When the (11-20) surface of Zr2TaMoC4 in R3m (8.0 Å film) is calculated with DFT (r2SCAN), the theoretical band gap is 0.00 eV.

We ran WC on Cd₂NaCsSb₂ in C2/m and found that its theoretical band gap is 0.00 eV.